DFT results

compound	method	remark	binding energy (at its deepest site, against the free atom, positive if bound) [eV]	energy relative to the free atom (at the transition state for passing through) [eV]	energy relative to an adatom on the pristine sheet (at its deepest site) [eV]	energy relative to an adatom on the pristine sheet (at the transition state for passing through) [eV]
one potassium atom on an unsupported 1H-MoS2 monolayer with two neighbouring columns of sulfur removed	HSE06+rVV10 on r²SCAN+rVV10 geometries	the same calculation in r2SCAN+rVV10 missed its lab check	3.39	1.40	-1.47	3.31